DFT results

According to HSE06 hybrid DFT, a sheet of WTe2 has an ionization potential of 5.03 eV.